Simulation summary

MGGAC gives CMn2 (C2/m) (moments alternating up-down-up-down) a calculated E_gap of 0.00 eV.

B1WC predicts that ordered Sc0.5Al0.25Ga0.25N (Pm) (at 10 GPa) has a calculated E_gap of 2.76 eV.